compound; symmetry; system; theory; Ir isomer shift relative to Ir metal [mm/s]
IrY6S5; C2/m; Mössbauer signal from 193Ir nuclei; r²SCAN; 3.40
In3IrMg2; P63/mmc; Mössbauer signal from 193Ir nuclei; r²SCAN; -0.88
IrFe7; P4/mmm; Mössbauer signal from 193Ir nuclei; r²SCAN; 0.88
Ir4InSe8; F-43m; Mössbauer signal from 193Ir nuclei; r²SCAN; -0.56
IrFe3Sr4O12; P4/m; Mössbauer signal from 193Ir nuclei; r²SCAN; 0.77
cubic Laves phase Ir2Ho; -; Mössbauer signal from 193Ir nuclei; r²SCAN; 1.07
Zn3IrNi2; P-3m1; Mössbauer signal from 193Ir nuclei; r²SCAN; -0.67
Al3PtIr2Zr3; P-62m; Mössbauer signal from 193Ir nuclei; r²SCAN; 1.83
Ir2TiZr2; Immm; Mössbauer signal from 193Ir nuclei; r²SCAN; 2.18
PtIr2Ti3; P4/mmm; Mössbauer signal from 193Ir nuclei; r²SCAN; 1.41
IrBiSe; P213; Mössbauer signal from 193Ir nuclei; r²SCAN; -0.97
IrNi3La2; R-3m; Mössbauer signal from 193Ir nuclei; r²SCAN; 1.50
AgIr2Mg8; C2/m; Mössbauer signal from 193Ir nuclei; r²SCAN; 0.53
Ga3IrSc3; C2/m; Mössbauer signal from 193Ir nuclei; r²SCAN; 1.21
In3IrLa4; P4/mmm; Mössbauer signal from 193Ir nuclei; r²SCAN; 2.22
Ir2Y5Sb; I4/mcm; Mössbauer signal from 193Ir nuclei; r²SCAN; 2.29